orthorhombic Sr$_3$Pd$_4$Bi$_4$ (Immm) by r2SCAN+rVV10 -> orbital-resolved DOS at E$_F$ for Sr 4d (eV⁻¹ per Sr atom) 0.32, orbital-resolved DOS at E$_F$ for Pd 4d (eV⁻¹ per Pd atom) 0.31, orbital-resolved DOS at E$_F$ for Bi 6s (eV⁻¹ per Bi atom) 0.042, orbital-resolved DOS at E$_F$ for Bi 6p (eV⁻¹ per Bi atom) 0.58
EuPd2 (Fd-3m) by r²SCAN -> incompressibility 103 GPa
monoclinic Zr$_2$S$_3$ (C2/m) by r²SCAN -> ε$_2$^inter(3 eV) 4.5, ε$_2$^inter(5 eV) 8.7
cubic Fe$_2$CoGe (F-43m) by r²SCAN -> L* 82, CIE 1976 a* coordinate -5, CIELAB b* (+ yellow, − blue) 8, colour coordinate C* (CIELAB) 10